{"compound": "Sb2Se2Te", "space_group": "R3m", "system": "+2.4% shear strain between [11-20] and [0001]", "method": "rev-vdW-DF2", "strain energy [meV atom⁻¹]": 1.345, "shear component of the stress tensor [GPa]": 0.619}
{"compound": "keatite (silica)", "space_group": "P4₃2₁2", "system": "uniaxial [001] strain of -1.5%", "method": "non-SCC DFTB (tight binding)", "strain energy [meV atom⁻¹]": 0.091, "uniaxial stress (+ tensile, − compressive) [GPa]": -0.097}
{"compound": "NiCuAl4", "space_group": "P3m1", "system": "-3% biaxial strain in the (10-10) plane", "method": "PBEsol", "remark": "doubtful", "strain energy [meV atom⁻¹]": 16.73}
{"compound": "TiFe₃Al₂", "space_group": "P4/mmm", "system": "-2.4% equibiaxial strain in (001)", "method": "PET-OMat-S (machine-learned potential)", "strain energy [meV atom⁻¹]": 11.63, "average in-plane stress (tensile positive) [GPa]": -6.601}
{"compound": "NbV₄Rh₅", "space_group": "P4/mmm", "system": "uniaxial [100] strain of -1.2%", "method": "MACE-MPA-0 (machine-learned potential)", "strain energy [meV atom⁻¹]": 2.015, "uniaxial stress (+ tensile, − compressive) [GPa]": -3.861}
{"compound": "InGaS₃", "space_group": "P6₁", "system": "-2% equibiaxial strain in (0001)", "method": "PET-OMAD-S (machine-learned potential)", "strain energy [meV atom⁻¹]": 3.574, "average in-plane stress (tensile positive) [GPa]": -1.298}
{"compound": "TaCoNi₂", "space_group": "Amm2", "system": "+1.5% equibiaxial strain in (001)", "method": "CHGNet 0.3.0 (machine-learned potential)", "strain energy [meV atom⁻¹]": 2.747, "average in-plane stress (tensile positive) [GPa]": 2.394}
{"compound": "Ag3Cu3Pt", "space_group": "Cmcm", "system": "+0.5% biaxial strain in the (100) plane", "method": "EAM (force field)", "strain energy [meV atom⁻¹]": 0.230, "average in-plane stress (tensile positive) [GPa]": 0.503}